Computed values

NiCu₉ (P6̄m2); DFT-PBEsol; mean atomic volume: 11.2 A^3/atom
RbC8 (P6/mmm), -1% biaxial strain in the (0001) plane; PET-MAD-S 1.6 (machine-learned potential); mean atomic volume: 13.1 A^3/atom
Zr₃S₂Se₄ (C2/m); MACE-MPA-0+D3(BJ) (machine-learned potential); mean atomic volume: 23.7 A^3/atom
CaMoS₂Cl (I4̄m2), uniaxially strained by +3% along [100]; DFT (LDA); mean atomic volume: 23.0 A^3/atom